First-principles data

crystal & space group & case & method & remark & result \\
\hline
Pt$_{3}$Tl$_{2}$ & P6$_{3}$/mmc & r2SCAN structure & HSE06 & - & ρ₀λ product along a (constant mean free path approximation) 90.0 ×10⁻¹⁶ Ω m²; c-axis ρ₀λ figure of merit in the constant-mean-free-path approximation 101 ×10⁻¹⁶ Ω m²; resistivity-mean free path product ρλ in the constant-λ approximation (from the orientationally averaged conductivity) 93.5 ×10⁻¹⁶ Ω m² \\
the reaction 5 Al(C2H5)3(g) + TiI4(g) → TiAl(s) + 4 Al(C2H5)2I(g) + 7/2 C2H4(g) + 7/2 C2H6(g) & - & - & rev-vdW-DF2 & this method missed its lab check, putting depositions too far uphill & E$_{elec}$(products) − E$_{elec}$(reactants) -0.31 eV; reaction free energy ΔG(T = 200 °C, p$_{i}$ = 1 bar for each gas) -3.52 eV; reaction free energy ΔG(T = 300 °C, p$_{i}$ = 1 bar for each gas) -4.16 eV; reaction free energy ΔG(T = 400 °C, p$_{i}$ = 1 bar for each gas) -4.78 eV \\